K2BaCeO4 in P2/m, No. 10 by HSE06 -> calculated least direct gap 4.06 eV, calculated band gap with spin-orbit coupling 3.85 eV
LaRh6SiSb3 in P-6m2, No. 187 by r2SCAN -> mean Bader charge (La) 1.53 e, mean Bader charge (Rh) -0.48 e, mean Bader charge (Si) 0.78 e, mean Bader charge (Sb) 0.19 e
Ti5O in C2/c by r2SCAN -> shear modulus 34.6 GPa, Young's modulus 96.1 GPa, Poisson ratio 0.39, density 4.75 g/cm³, hydrostatic bulk modulus 144 GPa, universal anisotropy index 28
Sc6RuPd in I4/mmm, No. 139 by r2SCAN -> states at the Fermi level per eV per atom of its element (Sc 3d) 0.64, states at the Fermi level per eV per atom of its element (Ru 4d) 0.34, states at the Fermi level per eV per atom of its element (Pd 4d) 0.24
PtCuAu3 in C2/c, No. 15 by r2SCAN -> nearest neighbours (Cu–Au) 2.76 Å, nearest neighbours (Pt–Au) 2.79 Å, nearest neighbours (Pt–Cu) 2.79 Å
Dy3Rh3Ga8 in Immm, No. 71 by r2SCAN -> interband ε2 (3 eV) 18, interband ε2 (5 eV) 9.1
Nb2Mn3Ir in P6_3/mmc, No. 194 by r2SCAN -> plasma frequency 1.43 eV, rms Fermi velocity 1.34 ×10⁵ m/s, resistivity times mean free path 35.5 ×10⁻¹⁶ Ω m², lowest plasma frequency 1.39 eV, highest plasma frequency 1.52 eV, resistivity times mean free path along best axis 30.9 ×10⁻¹⁶ Ω m²
Ba6Ag5Ga in Immm, No. 71 by r2SCAN -> energy of formation -0.26 eV/atom
MgFeAlO4 in P4_122, No. 91 by r2SCAN+U -> volume 9.9 Å³/atom
CaEuAsCl in R3m, No. 160 by r2SCAN+rVV10 -> site moments (Eu) 6.83 μB, site moments (As) -0.06 μB
TaGeSi in P3212 by r2SCAN -> permittivity at 633 nm (ε1) 23, permittivity at 633 nm (ε2) 19
RaBPO5 in P3221 by r2SCAN -> electron mass (in the ab plane) 0.44 m_e, electron mass (along c) 0.45 m_e
Ce2Hf2O5S2 in I4/mmm, No. 139 by r2SCAN -> volume 17.5 Å³/atom
PtAlGe in F-43m, No. 216 by r2SCAN -> states at Fermi level with spin-orbit coupling 0.32 per eV per atom
C7H10FO7PS in P-1, No. 2 by r2SCAN+rVV10 -> electrons per atom (filled shells, O 2p) 4.9, band centre from the valence band top (filled shells, O 2p) -3.92 eV, electrons per atom (filled shells, S 3p) 1.5, band centre from the valence band top (filled shells, S 3p) -6.77 eV, electrons per atom (filled shells, F 2p) 5.3, band centre from the valence band top (filled shells, F 2p) -5.25 eV
CoNiPt2 in Cmmm, No. 65 by r2SCAN -> magnetisation 0.84 T, spin polarisation at Fermi level -58 %
KRa4F10 in I4/m, No. 87 by r2SCAN -> plasma frequency 0.42 eV, rms Fermi velocity 0.31 ×10⁵ m/s, resistivity times mean free path 94.7 ×10⁻¹⁶ Ω m², lowest plasma frequency 0.39 eV, highest plasma frequency 0.46 eV, resistivity times mean free path along best axis 82.0 ×10⁻¹⁶ Ω m²
Pd2Al13 in P-1, No. 2 by r2SCAN -> bulk modulus 107 GPa
NiTi2O2(PO4)2 in P2_1/c, No. 14 by r2SCAN+U -> mean electron mass 7.40 m_e
C16H20Mo6N6O22Zn in P-1, No. 2 by r2SCAN+rVV10 -> net moment 0.00 μB/atom
LiInTeSe in Cc by r2SCAN+rVV10 -> mean electron mass 0.26 m_e
LaNb2N3 in Immm, No. 71 by r2SCAN (remark: metallic, and in good metals electrons carry most of the heat) -> bulk over shear modulus 1.78, longitudinal sound speed 7.20 km/s, transverse sound speed 4.08 km/s, mean sound speed 4.54 km/s, Debye temperature 572 K, minimum lattice thermal conductivity 1.5 W/(m K)
Tl2CeBr6 in R-3 by r2SCAN+rVV10 -> mean Bader charge (Tl) 0.73 e, mean Bader charge (Ce) 2.03 e, mean Bader charge (Br) -0.58 e
Fe4(C2O4)(PO4)2·2H2O in P2_1/c, No. 14 by r2SCAN+U+rVV10 -> energy above hull 30 meV/atom, density 3.35 g/cm³
SrZnPdF6 in P312, No. 149 by r2SCAN -> energy of formation -2.71 eV/atom
Ba2Pd2Cu in Immm by r2SCAN -> shear modulus 17.7 GPa, Young's modulus 47.3 GPa, Poisson ratio 0.34, density 7.17 g/cm³, hydrostatic bulk modulus 47.7 GPa, universal anisotropy index 0.65
Cs3LiCr2Cl9 in C2/m by HSE06 -> calculated least direct gap 0.56 eV
MgW4O12 in P1, No. 1 by r2SCAN+U shifted to the HSE06 gap -> calculated onset above band gap 0.43 eV, onset of direct absorption at 10 per μm 1.21 eV, direct absorption at 589 nm 17 per μm, efficiency of an ideal solar cell 0.5 μm thick by direct absorption 13.4 %
TaNiGa in F-43m, No. 216 by r2SCAN shifted to the HSE06 gap -> refractive index at long wavelengths 5.08, electronic permittivity 25.8, refractive index at 589 nm 5.70, onset of direct absorption at 1 per μm 0.49 eV, calculated onset above band gap 0.03 eV, onset of direct absorption at 10 per μm 1.20 eV
Zr3Ru2Ag in P4/mmm by r2SCAN -> states at the Fermi level per eV per atom of its element (Zr 4d) 0.67, states at the Fermi level per eV per atom of its element (Ru 4d) 0.31, states at the Fermi level per eV per atom of its element (Ag 4d) 0.083
RbBa2OsO6 in P21/c by r2SCAN -> mean Bader charge (Rb) 0.84 e, mean Bader charge (Ba) 1.62 e, mean Bader charge (Os) 2.77 e, mean Bader charge (O) -1.14 e
CaMg11Al in C2/m, No. 12 by r2SCAN -> states at the Fermi level per eV per atom of its element (Ca 3d) 0.70, states at the Fermi level per eV per atom of its element (Al 3p) 0.42